Computed values

Compound, Space group, Method, Volume [Å³ per atom]
MoOBr2Cl2, P1, HSE06+D3(BJ), 24
Cd2Be2S3Se, "P3m1, No. 156", r2SCAN, 20
Zn3CdSe3Te, "Cm, No. 8", HSE06, 26
WMoO4Cl4, "Pm, No. 6", rVV10, 24